Simulation summary

bare Ru(0001), reaction MoCl5 → MoCl5* (between the inhibitors) at a full inhibitor layer of ethanol (bound by EtOH → C2H5O* + ½ H2; 5.7 per nm²), 1.57 nm² cell, gas at 10 Pa by transition-state theory on rev-vdW-DF2//r2SCAN+rVV10 (remark: not checked against measurements; from a constrained structure, not a true saddle; the adsorbed precursor is ionized, so this holds only at about one per cell; the inhibitors move aside, over an unknown barrier; the top may be a constrained point on the way into the layer; with estimated vibrations) => Arrhenius E$_{a}$ of the reaction from the adsorbed state at 400 °C 0.39 eV, log10 of the first-order rate constant for reaction of the adsorbed species, in s⁻¹, at 400 °C 9.3
a-HfO$_{2}$ with an OH site density of 6.7 sites/nm², reaction Ru(chd)(CO)3 → Ru(chd)(CO)2* + CO (Ru(chd)(CO)3 = tricarbonyl(1,3-cyclohexadiene)ruthenium), 1.19 nm² cell, gas at 10 Pa by transition-state theory on r2SCAN+rVV10 (remark: this method missed its lab check on sticking probabilities; one patch of a glass that a learned potential made) => Arrhenius E$_{a}$ of the reaction from the adsorbed state at 250 °C 1.42 eV, log10 of the prefactor of the reaction from the adsorbed state in s⁻¹ at 250 °C 12.8, log10 of the first-order rate constant for reaction of the adsorbed species, in s⁻¹, at 250 °C -0.9, log10(k_−1/s⁻¹) for the reverse step at 250 °C 10.4, log10 of the reaction probability per impingement at T = 250 °C -9.7